Calculated properties

With HISS, we obtain for corundum-type In2O3 (R-3c) a computed bandgap of 3.8 eV. Experiment gives it a band gap of 3.0 eV (corundum type, approximate).